Calculated properties

| formula | space group | system | functional | remark | result |
|---|---|---|---|---|---|
| hexagonal B2Ti | P6/mmm, hexagonal | vacancy-assisted Rh migration, replacing titanium, with a titanium-site vacancy as its partner | r²SCAN | not checked against measurements; activation energies built on it missed their lab check | migration barrier within the (001) plane 5.41 eV; upper-bound activation energy for migration in three dimensions 8.89 eV; maximum saddle-point energy of the dopant-moving jumps, with the lowest dopant–vacancy pair as zero 3.68 eV |
| tetragonal Si2W | I4/mmm, tetragonal | W-Si divacancy | RPBE | the same calculation in r2SCAN missed its lab check on diffusion in compounds; a lower path may exist; uses lower magnetic states in which it wasn't relaxed | migration barrier in the basal plane 3.86 eV; Em (⊥ c) from the lowest metastable minimum on the path 3.69 eV; migration energy Em (∥ c) 5.25 eV |
| ZrB2 | P6/mmm | Si migration by the interstitial mechanism | PBEsol on r²SCAN geometries | not checked against measurements; a lower path may be missing | migration barrier within the (001) plane 4.29 eV |
| hexagonal AlCV2 | P63/mmc, hexagonal | Os hopping between interstitial positions | optB86b-vdW on r²SCAN geometries | not checked against measurements | migration barrier within the (001) plane 0.63 eV; upper-bound activation energy for migration in three dimensions 5.86 eV; formation energy of the highest transition state for Os migration, referenced to bulk Os 3.90 eV |
| ZrN | Fm-3m | Ge migration by the interstitial mechanism | RPBE on r²SCAN geometries | not checked against measurements | activation energy for migration in three dimensions 2.87 eV; formation energy of the highest transition state for Ge migration, referenced to bulk Ge 10.74 eV |
| hexagonal NTa | P-6m2, hexagonal | vacancy-assisted Li migration, replacing tantalum, with a tantalum-site vacancy as its partner | optB86b-vdW on r²SCAN geometries | not checked against measurements; a structure wasn't relaxed in its final electronic state; activation energies built on it missed their lab check | migration barrier within the (001) plane 2.86 eV; upper-bound activation energy for migration in three dimensions 4.53 eV; maximum saddle-point energy of the dopant-moving jumps, with the lowest dopant–vacancy pair as zero 0.53 eV |
| OsAl | Pm-3m | Sb migration by the vacancy mechanism, on Al's site, paired with a vacancy of Al | optB86b-vdW on r²SCAN geometries | not checked against measurements; an upper bound; activation energies built on it missed their lab check | activation energy for migration in three dimensions 3.73 eV; maximum saddle-point energy of the dopant-moving jumps, with the lowest dopant–vacancy pair as zero 3.49 eV |
| trigonal NNb2 | P-31m, trigonal | Zn hopping between interstitial positions | PBEsol on r²SCAN geometries | not checked against measurements | migration barrier within the (001) plane 1.36 eV; activation energy for migration in three dimensions 3.00 eV; formation energy of the highest transition state for Zn migration, referenced to bulk Zn 6.06 eV; E_int − E_min, with E_int for the true interstitial and E_min for the lowest-energy form, on a host site 0.14 eV; interstitial migration energy Em along a path that never takes a substitutional site 1.22 eV |
| diffusion of the interstitial H along the (112)[1-10] symmetric tilt grain boundary in C11b MoSi2 | - | - | r²SCAN | not checked against measurements | migration barrier along [1-10] 0.68 eV; migration barrier along [11-1] 1.16 eV; migration barrier along the easiest direction, referenced to bulk 0.32 eV; migration barrier in the easiest direction minus the bulk's, plus the segregation energy -0.58 eV |
| Ag | - | diffusion of Ag-site Al via Ag vacancies, path: the lowest for long-range travel | GGA-PBEsol | - | migration energy 0.60 eV |
| hexagonal N6Ta5 | P63/mcm, hexagonal | Os hopping between interstitial positions | r²SCAN | not checked against measurements; the ideal crystal is unstable in this method; may be a little too low, as the path may rely on the cell's periodic images | migration barrier within the (001) plane 3.12 eV; upper-bound activation energy for migration in three dimensions 4.43 eV; formation energy of the highest transition state for Os migration, referenced to bulk Os 8.67 eV |
| diffusion of the pair of substitutional P and a vacancy on Cu sites along the (112)[1-10] symmetric tilt grain boundary in θ-CuAl2 | - | - | RPBE | not checked against measurements; the defect's lowest form includes an antisite, and might come apart; a path might leave an antisite behind; a lower path may exist | migration barrier along [1-10] 1.46 eV; migration barrier along [11-1] 1.46 eV; migration barrier along the easiest direction, referenced to bulk 0.52 eV; migration barrier in the easiest direction minus the bulk's, plus the segregation energy 0.03 eV |